First-principles data

DD-r2SCAN run on 3C-SiC in F-43m, zinc atom occupying a silicon lattice site, lowest-energy configuration for each charge state (remark: not checked against measurements) finished: lowest principal value of the defect elastic dipole, q = -1, Fermi energy at the valence-band maximum (expansion positive) = 3.4 eV, intermediate principal double-force moment of the defect (elastic dipole, positive = expansive), charge -1, Fermi level at the top of the valence band = 10.3 eV, maximum principal elastic dipole, charge -1, E_F − E_VBM = 0 (positive for expansion) = 10.3 eV